First-principles data

According to transition-state theory on rev-vdW-DF2//r²SCAN+rVV10 (no better than guessing on published processes), the initial uptake of tetrakis(dimethylamido)hafnium after the inhibitor 3-hexyne (100 Pa; a layer with a one-molecule gap in each cell wherever it stays) on bare W(110) versus hydroxylated monoclinic ZrO2(-111), with 4.5 bridging OH per nm² (precursor at 10 Pa) (remark: this method missed its lab check on sticking probabilities; first steps on ideal surfaces, not a film's selectivity; this approach missed its lab check on selectivity; uptake on W(110) is rough; uptake on ZrO2 is rough) has a base-10 logarithm of the uptake rate on W(110) relative to ZrO2 at 150 °C of -10.4, a base-10 logarithm of the uptake rate on W(110) relative to ZrO2 at 250 °C of -10.5 and a base-10 logarithm of the uptake rate on W(110) relative to ZrO2 at 350 °C of -10.5.